{"formula": "Cu3PtO6", "sg": "R3, #146", "xc": "r2SCAN meta-GGA", "elastic shear modulus [GPa]": 66.0, "tensile modulus [GPa]": 179, "negative ratio of transverse to axial strain": 0.35, "calculated density [g/cm3]": 8.00, "modulus of hydrostatic compression [GPa]": 203, "A_U": 0.35}
{"formula": "RbSn2BrCl4", "sg": "I4/mcm, #140", "xc": "r2SCAN+rVV10", "formation energy [eV/atom]": -1.4}
{"formula": "Tl2HgGeTe4", "sg": "I-42m, #121", "xc": "r2SCAN with spin–orbit coupling", "spin splitting ΔE_VB [meV]": 0.00, "linear spin-splitting coefficient for holes [eV Å]": 0.11, "conduction band spin-splitting energy [meV]": 10}
{"formula": "BaCo2O4", "sg": "Pmmn", "xc": "r2SCAN+U", "average volume per atom [Å³ per atom]": 12}
{"formula": "CaRuGe3", "sg": "I4mm, #107", "xc": "r2SCAN meta-GGA", "per-atom electron population of the occupied Ru(4d) states": 7.6, "occupied Ru 4d band centre relative to E_F [eV]": -2.40, "per-atom electron population of the occupied Ge(4s) states": 1.5, "occupied Ge 4s band centre relative to E_F [eV]": -8.40, "per-atom electron population of the occupied Ge(4p) states": 2.8, "occupied Ge 4p band centre relative to E_F [eV]": -3.18}
{"formula": "Mg16Al12P", "sg": "R3m", "xc": "r2SCAN meta-GGA", "N(E_F) [per eV per atom]": 0.36}
{"formula": "YAuIn3", "sg": "I4mm, #107", "xc": "r2SCAN meta-GGA", "PDOS(E_F) of yttrium 4d orbitals per eV per atom of Y": 0.49, "PDOS(E_F) of gold 5d orbitals per eV per atom of Au": 0.040, "PDOS(E_F) of indium 5s orbitals per eV per atom of In": 0.033, "PDOS(E_F) of indium 5p orbitals per eV per atom of In": 0.14}
{"formula": "LaMg2Al", "sg": "Cmcm", "xc": "r2SCAN meta-GGA", "second-order elastic constant C11 [GPa]": 98.0, "second-order elastic constant C12 [GPa]": 18.0, "second-order elastic constant C13 [GPa]": 44.4, "second-order elastic constant C22 [GPa]": 116, "second-order elastic constant C23 [GPa]": 18.1, "second-order elastic constant C33 [GPa]": 60.2}
{"formula": "TaNi15Ge4", "sg": "P4/mmm, #123", "xc": "r2SCAN meta-GGA", "formation energy [eV/atom]": -0.3}
{"formula": "CdInPuBr6", "sg": "P-31c, #163", "xc": "r2SCAN+U", "per-atom electron population of the occupied Pu(5f) states": 5.2, "band center ε_5f − E_VBM of occupied Pu states [eV]": -0.85, "per-atom electron population of the occupied Br(4p) states": 5.4, "band center ε_4p − E_VBM of occupied Br states [eV]": -2.28}
{"formula": "CsIrTe2", "sg": "R3m, #160", "xc": "r2SCAN+rVV10", "electron mass m* in the basal (ab) plane [m₀]": 0.30, "c-axis electron effective mass [m₀]": 0.58}
{"formula": "HfTe4Cl6", "sg": "P-1", "xc": "r2SCAN+rVV10 shifted to the HSE06 gap", "long-wavelength index of refraction": 2.61, "high-frequency dielectric constant": 6.79, "refractive index n (λ = 589 nm)": 1.47, "optical birefringence (λ → ∞)": 0.890, "Δn at 589 nm": 1.289, "optical absorption edge at 1 μm⁻¹ (direct transitions only) [eV]": 1.44}
{"formula": "Ti6BAs2", "sg": "P-62m", "xc": "r2SCAN meta-GGA", "remark": "metallic, and in good metals electrons carry most of the heat", "bulk-to-shear modulus ratio": 1.49, "longitudinal sound velocity [km s⁻¹]": 7.28, "shear sound velocity [km s⁻¹]": 4.33, "v_m [km s⁻¹]": 4.80, "Debye temperature θ_D [K]": 582, "minimum lattice thermal conductivity [W m⁻¹ K⁻¹]": 1.5}
{"formula": "CsLiOsH6", "sg": "Cm, #8", "xc": "r2SCAN meta-GGA", "V_zz at the Cs nucleus [×10²¹ V/m²]": -17.3, "quadrupole asymmetry parameter for cesium": 0.15, "absolute value of eQV_zz/h at the cesium nucleus [MHz]": 1.43, "highest Cs NQR frequency [MHz]": 0.306, "V_zz at the Li nucleus [×10²¹ V/m²]": 0.21, "quadrupole asymmetry parameter for lithium": 0.66}
{"formula": "Ca2Ir4Ga3Al", "sg": "P-4m2, #115", "xc": "r2SCAN meta-GGA", "formation energy [eV/atom]": -0.7}
{"formula": "CrGaAl", "sg": "P42/mmc, #131", "xc": "r2SCAN meta-GGA", "largest local spin moment inside an integration sphere [Bohr magnetons]": 2.59}